Calculated properties

Be3ZnS2Se2 (space group R3m, #160), biaxially strained by -4.5% in the (0001) plane, cell otherwise fixed
functional: PET-OMAD-S (machine-learned potential)
energy relative to the unstrained structure: 43.52 meV per atom
mean biaxial stress (tension positive): -10.03 GPa

SrBi2O6 (space group P-31m), +4.5% biaxial strain in the (10-10) plane, other dimensions held
functional: SCAN+rVV10
energy relative to the unstrained structure: 31.32 meV per atom
mean biaxial stress (tension positive): 6.676 GPa

hexagonal perovskite Ba5Ta4O15, (0001)-plane biaxial strain: +2%
functional: PET-OMAD-S+D3(BJ) (machine-learned potential)
energy relative to the unstrained structure: 9.020 meV per atom
mean biaxial stress (tension positive): 5.071 GPa

Cd2SSe (space group P-4m2, #115), (110)-plane biaxial strain: +3%
functional: r²SCAN
energy relative to the unstrained structure: 5.915 meV per atom
mean biaxial stress (tension positive): 1.192 GPa

delafossite AgAlO2 (space group R-3m), +0.8% biaxial strain in the (10-10) plane
functional: TM
energy relative to the unstrained structure: 1.710 meV per atom
mean biaxial stress (tension positive): 3.301 GPa

half-Heusler TiCoSb (space group F-43m), -1% uniaxial strain along [110]
functional: PBEsol
energy relative to the unstrained structure: 1.041 meV per atom
applied uniaxial stress (σ > 0 for tension): -2.031 GPa

NaCuC2 (space group P4/mmm, #123), under uniaxial strain of +1% in the [100] direction
functional: MACE-MPA-0 (machine-learned potential)
energy relative to the unstrained structure: 0.224 meV per atom
applied uniaxial stress (σ > 0 for tension): 0.403 GPa

TiSi2C3 (space group P3m1, #156), (10-10)-plane biaxial strain: +0.5%
functional: PET-OMAD-S+D3(BJ) (machine-learned potential)
energy relative to the unstrained structure: 0.745 meV per atom
mean biaxial stress (tension positive): 2.188 GPa

Mg4Cd2TeSe5 (space group P1, #1), under uniaxial strain of -1% in the [001] direction
functional: PBEsol
energy relative to the unstrained structure: 0.355 meV per atom
applied uniaxial stress (σ > 0 for tension): -0.406 GPa

RbLiGeF6 (space group P312, #149), [0001]–[1-100] shear strain: +1.2%
functional: r²SCAN
energy relative to the unstrained structure: 0.108 meV per atom
shear stress: 0.186 GPa

Ga2PAs (space group P3m1), +0.5% biaxial strain in the (0001) plane
functional: PBEsol
energy relative to the unstrained structure: 0.416 meV per atom
mean biaxial stress (tension positive): 0.894 GPa

FePt2Ni (space group P4/mmm, #123), biaxially strained by +1% in the (001) plane, cell otherwise fixed
functional: PET-OMat-S (machine-learned potential)
energy relative to the unstrained structure: 3.389 meV per atom
mean biaxial stress (tension positive): 4.019 GPa

Cs2RbTlCl4 (space group I4/mmm, #139), ε = +2% along [001], all other strain components zero
functional: r²SCAN
energy relative to the unstrained structure: 1.656 meV per atom
applied uniaxial stress (σ > 0 for tension): 0.646 GPa

MnPd5 (space group P-62m, #189), [1-100]–[11-20] shear strain: +2.25%
functional: PET-OMat-S (machine-learned potential)
remark: not the ground state
energy relative to the unstrained structure: 1.272 meV per atom
shear stress: 1.172 GPa

HfZr2TiO8 (space group P-42m, #111), (100)-plane biaxial strain: +1%
functional: PBEsol
energy relative to the unstrained structure: 2.849 meV per atom
mean biaxial stress (tension positive): 4.194 GPa

MgTe (space group R-3m, #166), ε = +2% along [11-20], all other strain components zero
functional: vdW-DF
energy relative to the unstrained structure: 2.108 meV per atom
applied uniaxial stress (σ > 0 for tension): 0.914 GPa

Ga2AlN3 (space group I-4m2, #119), (110)-plane biaxial strain: -0.75%
functional: MS2
energy relative to the unstrained structure: 1.235 meV per atom
mean biaxial stress (tension positive): -2.045 GPa

Sr2MgSb2 (space group Cmc2_1, #36), ε = -2.4% along [001], all other strain components zero
functional: PET-MAD-S 1.6 (machine-learned potential)
energy relative to the unstrained structure: 2.203 meV per atom
applied uniaxial stress (σ > 0 for tension): -0.859 GPa

CdMgS2 (space group Pmn21), -2.4% uniaxial strain along [001]
functional: PBEsol
energy relative to the unstrained structure: 1.105 meV per atom
applied uniaxial stress (σ > 0 for tension): -0.599 GPa

Sr5Se4Te (space group Immm, #71), under uniaxial strain of +2.4% in the [001] direction
functional: PBEsol
energy relative to the unstrained structure: 3.230 meV per atom
applied uniaxial stress (σ > 0 for tension): 1.392 GPa

CdHgZn2S4 (space group Cm), +1.5% uniaxial strain along [010]
functional: PBEsol
energy relative to the unstrained structure: 0.975 meV per atom
applied uniaxial stress (σ > 0 for tension): 0.948 GPa

BaSrAl2Ga2O8 (space group P-3, #147), biaxially strained by +1% in the (0001) plane, cell otherwise fixed
functional: WC
energy relative to the unstrained structure: 2.278 meV per atom
mean biaxial stress (tension positive): 2.528 GPa

AgInTe2O8 (space group C2/m, #12), (001)-plane biaxial strain: +3%
functional: PET-MAD-S 1.6 (machine-learned potential)
remark: doubtful: it relaxed to a cell whose proportions differ from the given one's by over 8%
energy relative to the unstrained structure: 7.404 meV per atom
mean biaxial stress (tension positive): 2.518 GPa

BN (space group Fmm2), +4.5% shear strain between [001] and [100]
functional: r2SCAN+rVV10
energy relative to the unstrained structure: 20.36 meV per atom
shear stress: 16.26 GPa